Computed values

DD-PBE0 on HSE06 geometries gives Cd(Ga)–F(i) in wurtzite gallium nitride (space group P6_3mc) (charge -1, spin 1/2, about C1 symmetry, nucleus: Ga with 4 N at 1.93 to 1.95 Å, 4.54 Å from the atom with the most spin) an e²qQ/h for ⁶⁹Ga of -5.22 MHz and an atomic spin population (Voronoi partitioning) of 0.007 electrons.